AlB₅N₃P₃ (space group #8) was studied in r2SCAN, where its average distance from the Al site to its 5 nearest neighbors equals 2.139 Å.